We ran hybrid DFT (HSE06) on Pb2MgF6 in C2/c and found that its net magnetic moment μ is 0.00 μ_B/atom. When CdInIrS4 in Imma, no. 74 is calculated with DFT (r2SCAN), the B_0 is 89 GPa. We ran optB86b-vdW on NaErTe2 in R-3m (remark: 4f moments left out) and found that its net magnetic moment μ is 0.00 μ_B/atom. When MgTeO3 in P-31m, no. 162 is calculated with DFT (PBE), the mass per unit volume is 3.16 g/cc, the formation energy with respect to competing phases is 13 meV/atom and the cohesion energy is 4.38 eV per atom. We ran DFT (r2SCAN) on LuBeGa in P63/mmc, no. 194 and found that its formation enthalpy is -0.47 eV per atom. We ran DFT (r2SCAN) on Tl2SiCl6 in P-3m1, no. 164 and found that its r2SCAN-calculated ε_inf is 3.77. When SrNi2O5 in C2/c, no. 15 is calculated with DFT (r2SCAN), the V/N is 12.0 Å^3/atom. When VNi2Be in Fm-3m, no. 225 is calculated with DFT (r2SCAN), the mass per unit volume is 6.97 g/cc, the formation energy with respect to competing phases is 116 meV/atom, the cohesion energy is 4.67 eV per atom and the electronic density of states at the Fermi level N(E_F) is 0.78 per eV per atom.